When Sn–Zn–O glass (21.6 at.% Sn, 17.6 at.% Zn and 60.8 at.% O) is calculated with r2SCAN with HSE06's shift (remark: a learned potential made the glass), the index of refraction at 633 nm is 2.088.